rhombohedral ScGaAl2O6 (space group R3, No. 146), +0.5% strain applied along the [0001] axis | DFT-PBEsol | ⟨ε_⊥⟩: -0.100 %
chalcopyrite BeSnAs2 (space group I-42d, No. 122), +1% strain applied along the [110] axis | DFT-PBEsol | ⟨ε_⊥⟩: -0.217 %
tetragonal LiSbO2 (space group P4mm, No. 99), +0.8% strain applied along the [110] axis | rev-vdW-DF2 | ⟨ε_⊥⟩: -0.507 %
trigonal Ga2AlP2As (space group P3m1, No. 156), -2% strain applied along the [1-100] axis | DFT-PBEsol | ⟨ε_⊥⟩: 0.490 %
MnCo4Ni3 (space group P-4m2), -1% uniaxial strain along [001] | DFT-PBEsol | ⟨ε_⊥⟩: 0.374 %
tetragonal ordered PbSe0.5Te0.5 (space group P4/mmm, No. 123), +0.75% strain applied along the [110] axis | DFT-PBE | ⟨ε_⊥⟩: -0.054 %
tetragonal RuFe2Ni (space group P4/mmm, No. 123), +2% strain applied along the [001] axis | DFT-PBEsol | ⟨ε_⊥⟩: -0.678 %
NbMoS3Se (space group P3m1), +1% uniaxial strain along [1-100] | PBE+D3(BJ) | ⟨ε_⊥⟩: -0.190 %
anatase-type ZrO2, -0.5% strain applied along the [001] axis | DFT-PBEsol | ⟨ε_⊥⟩: 0.162 %
TiAl3-type VPt3, -1% strain applied along the [110] axis | DFT-PBEsol | ⟨ε_⊥⟩: 0.284 %
tetragonal ordered Hf0.25Zr0.75O2 (space group P-4m2, No. 115), +1.6% strain applied along the [110] axis | DFT-r2SCAN | ⟨ε_⊥⟩: -0.298 %
In2SeS (space group R3m), +1.5% uniaxial strain along [0001] | PBE+D3(BJ) | ⟨ε_⊥⟩: -0.201 %